First-principles data

At the PBEsol level, Nb (space group Im-3m) (at 6 GPa) shows a density of states within about 0.2 eV of the Fermi level of 1.413 states/eV per atom, a mean Fermi velocity of 5.963 10⁵ m/s and a melting point of 2882 K. As measured, Nb (Im-3m) at ambient pressure has a melting point of 2472 °C.
According to revPBE, CuAu-type BiNa (external pressure of 1 GPa) has a density of states within about 0.2 eV of the Fermi level of 0.377 states/eV per atom and a mean Fermi velocity of 10.20 10⁵ m/s.
According to r²SCAN+rVV10, an isolated sheet of NbTe4W has a density of states within about 0.2 eV of the Fermi level of 0.336 states/eV per atom.
At the LDA level, trigonal CGe3 (space group P3m1) (-2.4% [11-20] uniaxial strain) shows a density of states within about 0.2 eV of the Fermi level of 0.161 states/eV per atom.